First-principles data

W(NtBu)2(NMe2)2 adsorbed on α-cristobalite SiO2(101) with 4.9 single silanols per nm², molecular adsorption, coverage 0.61 nm⁻² by r2SCAN+rVV10 -> shortest donor-H-to-acceptor distance in O-H···N hydrogen bonds from the surface 1.70 Å, largest adsorption-induced change in W-N bond length 0.044 Å, largest adsorption-induced change in C-N bond length 0.017 Å